Simulation summary

When CsRb3Ni2O4 in Amm2 is calculated with r2SCAN+rVV10, the net magnetization is 0.40 μB per atom.

We ran r²SCAN on Sr2Ir2GaSn in P4mm and found that its ρph(300 K) in the ab plane is 54.43 μΩ·cm, its phonon contribution to the c-axis resistivity at 300 K is 56.29 μΩ·cm, its λe-ph is 0.366 and its 300 K electron mean free path is 4.788 nm.